Computed values

[PBEsol+DMFT] Mn4CoAl5 in P4/mmm: largest local d moment surviving at long times in the paramagnet = 2.563 Bohr magnetons, largest instantaneous d-shell magnetic moment = 2.967 Bohr magnetons
[PBEsol+DMFT] rhombohedral SrNbSb2 in R-3m: largest local d moment surviving at long times in the paramagnet = 0.421 Bohr magnetons, largest instantaneous d-shell magnetic moment = 1.830 Bohr magnetons, quasiparticle mass enhancement = 1.290
[PBEsol+DMFT] trigonal RbCrSe2O8 in P-3, using the RbCrS2O8 cell parameters: largest local d moment surviving at long times in the paramagnet = 2.918 Bohr magnetons, largest instantaneous d-shell magnetic moment = 3.059 Bohr magnetons
[PBEsol+DMFT] tetragonal CuFeS2 in I-4, uniaxial strain ∥ [001]: +4.5%: largest local d moment surviving at long times in the paramagnet = 2.302 Bohr magnetons, largest instantaneous d-shell magnetic moment = 2.714 Bohr magnetons
[PBEsol+DMFT] orthorhombic HfRhGe in Pnma: largest local d moment surviving at long times in the paramagnet = 0.041 Bohr magnetons, largest instantaneous d-shell magnetic moment = 1.216 Bohr magnetons, quasiparticle mass enhancement = 1.047
[PBEsol+DMFT] rhombohedral LiVSe2 in R3m, biaxially strained by -0.75% in the (0001) plane: largest local d moment surviving at long times in the paramagnet = 0.121 Bohr magnetons, largest instantaneous d-shell magnetic moment = 1.897 Bohr magnetons
[PBEsol+DMFT] monoclinic MnAg2 in C2/m, +1.5% biaxial strain parallel to (010), zero out-of-plane strain: largest local d moment surviving at long times in the paramagnet = 3.826 Bohr magnetons, largest instantaneous d-shell magnetic moment = 3.900 Bohr magnetons
[PBEsol+DMFT] tetragonal MgFe2B2 in I4/mmm: largest local d moment surviving at long times in the paramagnet = 0.731 Bohr magnetons, largest instantaneous d-shell magnetic moment = 1.837 Bohr magnetons, quasiparticle mass enhancement = 1.936
[PBEsol+DMFT] V3MnSe8 in R-3m (remark: not the ground state): largest local d moment surviving at long times in the paramagnet = 3.023 Bohr magnetons, largest instantaneous d-shell magnetic moment = 3.282 Bohr magnetons
[PBEsol+DMFT] trigonal SrFeCr2O8 in P-3m1, uniaxial strain ∥ [11-20]: -2%: largest local d moment surviving at long times in the paramagnet = 4.568 Bohr magnetons, largest instantaneous d-shell magnetic moment = 4.619 Bohr magnetons
[PBEsol+DMFT] tetragonal Co9B2Ge4 in I-42m, uniaxial strain ∥ [001]: +3%: largest local d moment surviving at long times in the paramagnet = 0.290 Bohr magnetons, largest instantaneous d-shell magnetic moment = 1.428 Bohr magnetons, quasiparticle mass enhancement = 1.573
[PBEsol+DMFT] tetragonal TiRhCo2 in P4/mmm: largest local d moment surviving at long times in the paramagnet = 0.408 Bohr magnetons, largest instantaneous d-shell magnetic moment = 1.594 Bohr magnetons, quasiparticle mass enhancement = 1.605
[PBEsol+DMFT] rhombohedral PdZrF6 in R-3, P = 1.5 GPa: largest local d moment surviving at long times in the paramagnet = 1.846 Bohr magnetons, largest instantaneous d-shell magnetic moment = 1.885 Bohr magnetons
[PBEsol+DMFT] orthorhombic Ba3Ni2O5 in Cmmm: largest local d moment surviving at long times in the paramagnet = 1.791 Bohr magnetons, largest instantaneous d-shell magnetic moment = 1.855 Bohr magnetons
[PBEsol+DMFT] tetragonal FeNi6Ge in P4/mmm, under uniaxial strain of +1.6% in the [001] direction, other dimensions fixed: largest local d moment surviving at long times in the paramagnet = 2.600 Bohr magnetons, largest instantaneous d-shell magnetic moment = 2.806 Bohr magnetons
[PBEsol+DMFT] tetragonal LaMnPtGe2 in I-4m2, -3% biaxial strain parallel to (001), zero out-of-plane strain: largest local d moment surviving at long times in the paramagnet = 3.029 Bohr magnetons, largest instantaneous d-shell magnetic moment = 3.297 Bohr magnetons
[PBEsol+DMFT] B19 TiPd in Pmma: largest local d moment surviving at long times in the paramagnet = 0.325 Bohr magnetons, largest instantaneous d-shell magnetic moment = 1.679 Bohr magnetons, quasiparticle mass enhancement = 1.285
[PBEsol+DMFT] tetragonal MnNi6In in P4/mmm: largest local d moment surviving at long times in the paramagnet = 3.269 Bohr magnetons, largest instantaneous d-shell magnetic moment = 3.498 Bohr magnetons
[PBEsol+DMFT] Ag3RuF7 in Cm: largest local d moment surviving at long times in the paramagnet = 0.930 Bohr magnetons, largest instantaneous d-shell magnetic moment = 1.296 Bohr magnetons, quasiparticle mass enhancement = 1.090
[PBEsol+DMFT] trigonal Ba2NiAg3Si2 in P3m1: largest local d moment surviving at long times in the paramagnet = 0.087 Bohr magnetons, largest instantaneous d-shell magnetic moment = 0.933 Bohr magnetons, quasiparticle mass enhancement = 1.145
[PBEsol+DMFT] tetragonal CrNi2Al3 in P4/mmm, biaxially strained by -2% in the (001) plane (remark: not the ground state): largest local d moment surviving at long times in the paramagnet = 2.344 Bohr magnetons, largest instantaneous d-shell magnetic moment = 2.931 Bohr magnetons
[PBEsol+DMFT] tetragonal Mn6GaGe in P4/mmm (remark: not the ground state): largest local d moment surviving at long times in the paramagnet = 2.188 Bohr magnetons, largest instantaneous d-shell magnetic moment = 2.752 Bohr magnetons
[PBEsol+DMFT] triclinic CuS2C2O6F6 in P-1, uniaxial strain ∥ [010]: -1.5%: largest local d moment surviving at long times in the paramagnet = 0.953 Bohr magnetons, largest instantaneous d-shell magnetic moment = 0.982 Bohr magnetons
[PBEsol+DMFT] monoclinic TiPt2SSe5 in Cm: largest local d moment surviving at long times in the paramagnet = 0.000 Bohr magnetons, largest instantaneous d-shell magnetic moment = 1.470 Bohr magnetons
[PBEsol+DMFT] orthorhombic TaNi3, uniaxial strain ∥ [100]: -2%: largest local d moment surviving at long times in the paramagnet = 0.067 Bohr magnetons, largest instantaneous d-shell magnetic moment = 1.035 Bohr magnetons, quasiparticle mass enhancement = 1.257
[PBEsol+DMFT] tetragonal Fe3Ni5 in P4/mmm, using the Pt3Ni5 cell parameters: largest local d moment surviving at long times in the paramagnet = 2.563 Bohr magnetons, largest instantaneous d-shell magnetic moment = 2.782 Bohr magnetons
[PBEsol+DMFT] tetragonal HfCrAl6 in P4/mmm: largest local d moment surviving at long times in the paramagnet = 1.785 Bohr magnetons, largest instantaneous d-shell magnetic moment = 2.565 Bohr magnetons
[PBEsol+DMFT] tetragonal Ti4O5 in I4/m: largest local d moment surviving at long times in the paramagnet = 0.171 Bohr magnetons, largest instantaneous d-shell magnetic moment = 1.434 Bohr magnetons, quasiparticle mass enhancement = 1.356
[PBEsol+DMFT] tetragonal Ba2MnSeO6 in P4/mmm (remark: not the ground state): largest local d moment surviving at long times in the paramagnet = 3.331 Bohr magnetons, largest instantaneous d-shell magnetic moment = 3.515 Bohr magnetons
[PBEsol+DMFT] tetragonal WCoNi2 in I4/mmm: largest local d moment surviving at long times in the paramagnet = 0.168 Bohr magnetons, largest instantaneous d-shell magnetic moment = 1.446 Bohr magnetons, quasiparticle mass enhancement = 1.274
[PBEsol+DMFT] hexagonal Sc3Zr3MnSb2 in P-62m, P = 3 GPa: largest local d moment surviving at long times in the paramagnet = 0.541 Bohr magnetons, largest instantaneous d-shell magnetic moment = 2.032 Bohr magnetons, quasiparticle mass enhancement = 1.108
[PBEsol+DMFT] tetragonal Mn7Pt in P4/mmm (remark: not the ground state): largest local d moment surviving at long times in the paramagnet = 2.004 Bohr magnetons, largest instantaneous d-shell magnetic moment = 2.741 Bohr magnetons, quasiparticle mass enhancement = 2.822